{"formula": "PdNiBi2", "sg": "No. 164", "xc": "MACE-MPA-0 (machine-learned potential)", "remark": "without LO-TO splitting", "highest-frequency Γ mode without LO–TO splitting [cm^-1]": 161}
{"formula": "Zn5S4Se", "sg": "R3m", "xc": "DFT-PBEsol", "remark": "without LO-TO splitting", "highest-frequency Γ mode without LO–TO splitting [cm^-1]": 337}
{"formula": "TaWMo3", "sg": "No. 8", "xc": "PET-OMat-S (machine-learned potential)", "remark": "without LO-TO splitting", "highest-frequency Γ mode without LO–TO splitting [cm^-1]": 239}
{"formula": "In2TeSe", "sg": "No. 160", "xc": "DFT (LDA)", "remark": "without LO-TO splitting", "highest-frequency Γ mode without LO–TO splitting [cm^-1]": 215}
{"formula": "MgCd2ZnS4", "sg": "No. 8", "xc": "PET-OMAD-S+D3(BJ) (machine-learned potential)", "remark": "without LO-TO splitting", "highest-frequency Γ mode without LO–TO splitting [cm^-1]": 363}
{"formula": "Nb2W2Mo", "sg": "No. 12", "xc": "PET-MAD-S 1.6 (machine-learned potential)", "remark": "without LO-TO splitting", "highest-frequency Γ mode without LO–TO splitting [cm^-1]": 206}
{"formula": "FePdNi2", "sg": "I4/mmm", "xc": "EAM (force field)", "remark": "without LO-TO splitting", "highest-frequency Γ mode without LO–TO splitting [cm^-1]": 270}
{"formula": "CrMoCN", "sg": "No. 187", "xc": "PET-OMat-S (machine-learned potential)", "remark": "without LO-TO splitting", "highest-frequency Γ mode without LO–TO splitting [cm^-1]": 713}
{"formula": "MoPI", "sg": "P63mc", "xc": "PBE+D3(BJ)", "remark": "without LO-TO splitting", "highest-frequency Γ mode without LO–TO splitting [cm^-1]": 392}
{"formula": "InGaSSe", "sg": "No. 160", "xc": "PET-OMat-S+D3(BJ) (machine-learned potential)", "remark": "without LO-TO splitting", "highest-frequency Γ mode without LO–TO splitting [cm^-1]": 289}
{"formula": "TiAgAl2", "sg": "P4/mmm", "xc": "EAM (force field)", "remark": "doubtful: it relaxed to a cell whose proportions differ from the given one's by over 8%; without LO-TO splitting", "highest-frequency Γ mode without LO–TO splitting [cm^-1]": 274}
{"formula": "Pd2GeSi", "sg": "Pmc21", "xc": "DFT-PBE", "remark": "without LO-TO splitting", "highest-frequency Γ mode without LO–TO splitting [cm^-1]": 333}
{"formula": "NbSi2C3", "sg": "No. 156", "xc": "DFT-PBEsol", "remark": "without LO-TO splitting", "highest-frequency Γ mode without LO–TO splitting [cm^-1]": 780}
{"formula": "TiTa2NbC4", "sg": "No. 160", "xc": "DFT-PBE", "remark": "without LO-TO splitting", "highest-frequency Γ mode without LO–TO splitting [cm^-1]": 684}
{"formula": "ScInN2", "sg": "No. 123", "xc": "DFT-PBEsol", "remark": "without LO-TO splitting", "highest-frequency Γ mode without LO–TO splitting [cm^-1]": 507}
{"formula": "AgCrSeTe", "sg": "R3m", "xc": "PET-OMat-S (machine-learned potential)", "remark": "without LO-TO splitting", "highest-frequency Γ mode without LO–TO splitting [cm^-1]": 283}